With harmonic transition-state theory on rev-vdW-DF2, we obtain for the reaction NH3* → NH2* + H* on Ru(10-15) precovered with 0.6 cymene per nm² (1.69 nm² cell, cymene: p-cymene) (remark: this method missed its lab check on clean surfaces' barriers; the barrier may be too high, as the path starts above the reactants' lowest state; the search may have missed a lower arrangement of the layer) a log10(kf/s⁻¹) at 200 °C of 5.1, a log10(kf/s⁻¹) at 300 °C of 6.4, a log10(kf/s⁻¹) at 400 °C of 7.3 and a log10 of the reverse reaction rate per site in s⁻¹ at unit coverages and 300 °C of -0.9. With HSE06, we obtain for substitutional carbon next to substitutional carbon (C_Ge–C_Ge) in Ge-I (total magnetic moment 0 μB for q = -2 and 1 μB for q = -3, metastable configuration at q = -2) (remark: the pair isn't bound at some charges; such values missed their lab check) an emission linewidth at 0 K for hole capture by the -3 charge state of 0.10 eV. With ωB97M-V/SMD//B3LYP-D4, we obtain for the aqueous cleavage of the Si-O bond of Si(OH)F2-OH by HF2⁻ with NH4⁺ (3 further explicit waters, etchant at 1 mol/L, its parts already together, associative path) (remark: this method missed its lab check) an electronic energy of the post-reaction complex with respect to the separated reactants of -89.3 kJ mol⁻¹. With r2SCAN+rVV10, we obtain for the reaction OH(surface) + 1/2 Br2(g) → Br(surface) + 1/2 O2(g) + 1/2 H2(g) on hydroxylated MgO(111), with 13.1 bridging OH per nm², after replacing 3.3 OH per nm² by Br (0.92 nm² cell) (remark: not checked against measurements) a mean reaction energy between zero coverage and this coverage of 1.85 eV. With r2SCAN, we obtain for cubic ZnS (F-43m) with Cl on 1.56% of the S sites (4.0×10²⁰ cm⁻³) (periodic array of neutral dopants, at the undoped r2SCAN lattice, no spin-orbit coupling) (remark: not checked against measurements) a number of free electrons donated by each dopant atom of 1. Calculations on Re diffusion along the Σ5 (210)[001] symmetric tilt grain boundary in fcc Rh with RPBE (remark: the same calculation in r2SCAN missed its lab check) yield an energy of substitutional Re above the most favourable Re configuration there of 0.00 eV, an energy of the Re_Rh–v_Rh pair above the most favourable Re configuration there of 0.99 eV and a relative stability of the Re interstitial/interstitialcy (energy above the lowest-energy Re state there) of 1.09 eV. With r2SCAN, we obtain for a Ga atom (bonded to 4 O; 3.26 Å from the defect) at interstitial H (charge -1; as H on metal; nearest metals Ga at 1.6 Å, Zn at 1.8 Å, Ga at 2.9 Å, Ga at 3.2 Å and Zn at 3.2 Å) in amorphous Ga-Zn oxide (Ga:Zn = 2:1) (remark: such values missed their lab check; a learned potential made the glass; usually not the lowest form at this charge) a nuclear quadrupole coupling constant C_Q of ⁷¹Ga of 9.7 MHz and an asymmetry parameter η of the electric field gradient tensor of 0.05. With transition-state theory on PBEsol with r2SCAN+rVV10's prefactor, we obtain for an isolated Sn adatom at the B-type step (triangular microfacet) on Zn(0001) (remark: the same calculation in r2SCAN+rVV10 missed its lab check on barriers) an interlayer mass-transport rate per path, hopping mechanism, downward, at 25 °C of 0.24 s⁻¹, an interlayer mass-transport rate per path, hopping mechanism, downward, at 100 °C of 98 s⁻¹, an interlayer mass-transport rate per path, hopping mechanism, downward, at 250 °C of 94000 s⁻¹ and an interlayer mass-transport rate per path, hopping mechanism, downward, at 400 °C of 4.2e+06 s⁻¹. With ωB97X-D3(BJ), we obtain for the reactant complex of the gas-phase oxidative addition Mo(CH2CHCH2)Cp(CO) + CH4 → MoH(CH2CHCH2)(CH3)Cp(CO) (spin multiplicity 1) a ΔS(298 K, 1 bar) relative to separated reactants of -126.7 J/(mol K) and a sum of Hirshfeld atomic charges Σq over the fragment from reactant 1 of -0.07 e. With rev-vdW-DF2, we obtain for the elementary step SiH2Cl2* → SiHCl2* + H* on NiSi(111) (Ni/Si termination, PF3 precoverage 2.6 nm⁻²) (supercell area of 1.16 nm²) (remark: this method missed its lab check on clean surfaces' barriers; the barrier may be too high, as the path starts above the reactants' lowest state; the layer rearranges into a higher form than its reference, and a lower one may exist) an activation energy (Ea) relative to the adsorbed reactant state of 0.67 eV, a transition-state energy relative to the separately adsorbed products of 1.98 eV and an ETS − E(gas-phase reactant) of 0.31 eV. Calculations on the reaction YBr* + F* + HBr(g) → YBr2* + HF(g) at a top Y atom (originally bonded to 8 F) on YF3 surface with (010) orientation (1.66 nm² supercell) with rev-vdW-DF2//r2SCAN+rVV10 (remark: not checked against measurements) yield a reaction energy ΔE for taking up the ligand of 0.14 eV. Calculations on an O atom (bonded to 3 In and 1 Ga; 3.30 Å from the defect) at interstitial H (charge -1; as a hydroxyl; nearest metals Ga at 2.4 Å, In at 2.7 Å, Ga at 2.8 Å, Ga at 3.0 Å and Ga at 3.0 Å) in amorphous multicomponent oxide with In, Ga and Zn cations in a mole ratio of 3:2:1 with HSE06 on r2SCAN geometries (remark: such values missed their lab check; a learned potential made the glass; metals trap two of the electrons, and in HSE06 such forms are almost never as stable as charge +1) yield an electric quadrupole coupling constant C_Q of the O-17 nucleus of 2.72 MHz. Calculations on the elementary step *HI → *H + *I on the Si-terminated (111) surface of CoSi2 with harmonic transition-state theory on optB88-vdW//rev-vdW-DF2 (remark: the same calculation in rev-vdW-DF2 missed its lab check on barriers; probably too high; no saddle, as the path falls straight to the products) yield a log10(kf/s⁻¹) at 200 °C of 13.0, a log10(kf/s⁻¹) at 300 °C of 13.1, a log10(kf/s⁻¹) at 400 °C of 13.1, a log10 of the reverse reaction rate per site in s⁻¹ at unit coverages and 300 °C of 2.2 and a log10 of the reaction probability per incident gas molecule at 300 °C of 0.0. Calculations on an N atom (in C2H6N; bonded to 2 C, and to Hf of the surface) of the adsorbed product of the step Zr(NMe2)4 → Zr(NMe2)3* + NMe2* on bare monoclinic HfO2(-111) (coverage 0.76 per nm²) with PBEsol ΔSCF on r2SCAN+rVV10 geometries (remark: its lab check passed, but had no case like this; the product may have lower forms) yield a N 1s binding energy (referenced to the vacuum level of the adsorbate-free surface, calibrated to one measured line) of 402.31 eV. With r2SCAN, we obtain for an O atom (bonded to 2 Ga and 1 Zn; 2.88 Å from the defect) at an O vacancy holding one H (charge -1; as H on metal; the missing O was bonded to 2 Ga and 1 Zn; nearest metals Ga at 1.2 Å, Ga at 1.8 Å, Zn at 2.1 Å, Ga at 3.4 Å and Ga at 3.7 Å) in amorphous GaZnO_x (Ga/Zn = 1/1) (remark: not checked against measurements; a learned potential made the glass; metals trap two of the electrons; without the cell's charged background, about 0.2 eV higher per unit of positive charge; with the core hole its sign may differ) an O 1s binding energy shift in the initial-state approximation, relative to the O mean in the pristine film of -0.05 eV and an O 1s BE shift (initial state only, same atom, defective minus pristine) of -0.23 eV. With HSE06 ΔSCF on r2SCAN geometries, we obtain for a silicon dopant on a gallium site next to a tellurium dopant on a phosphorus site (Si_Ga–Te_P) in cubic GaP (charge 0, atom: Ga with 3 P at 2.33 to 2.35 Å and 1 Te at 2.61 Å, 2.6 Å from the defect) (remark: such values missed their lab check, which had only other elements; one k-point can split like atoms by about 0.3 eV) a Ga 2p binding energy shift with respect to the pristine bulk of 0.11 eV.